Calculated properties

r2SCAN+D3(BJ) gives TiSe [Cmme] an average DOS within approximately ±0.4 eV of the Fermi level of 0.645 states/eV per atom.
HSE06 hybrid DFT predicts that a neutral Sn-on-Cu antisite defect (site 5 of 5) in Au-Cu-Sn-Bi compound AuCu<sub>5</sub>Sn<sub>3</sub>Bi<sub>3</sub> [No. 156] (calculated in a cell of 36 atoms) has an average DOS within approximately ±0.4 eV of the Fermi level of 0.324 states/eV per atom.
DFT (PBEsol) predicts that the Cr-Pt-Au compound CrPt<sub>6</sub>Au [No. 123] has an average DOS within approximately ±0.4 eV of the Fermi level of 1.095 states/eV per atom, an electron spin polarization in an energy window around E<sub>F</sub> of 31.37 % and a largest single-site spin moment (m<sub>max</sub>) of 2.172 μ_B.
HSE03 gives a Pt atom occupying a Fe lattice site in spinel manganese ferrite (site fraction 1/8) an average DOS within approximately ±0.4 eV of the Fermi level of 0.032 states/eV per atom, an electron spin polarization in an energy window around E<sub>F</sub> of -100 %, a total spin moment m<sub>s</sub> of the cell of 54 μ_B and a largest single-site spin moment (m<sub>max</sub>) of 4.316 μ_B.
HSE12 predicts that a neutral Se interstitial in Sn2Pt3S2Se8 [P3m1] (45-atom cell) (remark: doubtful: the average over energy may be far from the value at the Fermi level itself, and can even change the other way) has an average DOS within approximately ±0.4 eV of the Fermi level of 0.042 states/eV per atom.
HSE12s predicts that a neutral Ir vacancy (site 1 of 3) in Y2Ir4Ge3Si [P-4m2] (30-atom cell) has an average DOS within approximately ±0.4 eV of the Fermi level of 0.409 states/eV per atom.
HSE06 hybrid DFT gives the nickel bismuth selenide NiBiSe [No. 198] an average DOS within approximately ±0.4 eV of the Fermi level of 0.381 states/eV per atom.
DFT (PBEsol) predicts that a Sb atom occupying a Ge lattice site in FeNi<sub>2</sub>GeO<sub>6</sub> [No. 146] (site fraction 1/4) (remark: doubtful) has an average DOS within approximately ±0.4 eV of the Fermi level of 0.410 states/eV per atom, an electron spin polarization in an energy window around E<sub>F</sub> of -33.68 %, a total spin moment m<sub>s</sub> of the cell of 22.98 μ_B and a largest single-site spin moment (m<sub>max</sub>) of 3.696 μ_B.
DFT (PBEsol) gives a Ta atom occupying a Nb lattice site (site 1 of 3) in Nb<sub>3</sub>V<sub>2</sub>C<sub>2</sub>N<sub>3</sub> [No. 156] (site fraction 1/12) an average DOS within approximately ±0.4 eV of the Fermi level of 0.517 states/eV per atom.
TPSS predicts that a Pb atom occupying a Ge lattice site in ordered MoGe<sub>0.5</sub>Si<sub>1.5</sub> [No. 99] (site fraction 1/4) has an average DOS within approximately ±0.4 eV of the Fermi level of 0.161 states/eV per atom.
HLE17 gives the scandium titanium ruthenium silicide Sc<sub>2</sub>TiRu<sub>3</sub>Si<sub>3</sub> [No. 8] an average DOS within approximately ±0.4 eV of the Fermi level of 0.480 states/eV per atom.
DFT (PBEsol) predicts that a neutral Sc vacancy defect (next to 8 In and 4 Sc) in Sc-In-Al compound Sc<sub>3</sub>In<sub>2</sub>Al [No. 123] (calculated in a cell of 24 atoms) has an average DOS within approximately ±0.4 eV of the Fermi level of 0.754 states/eV per atom.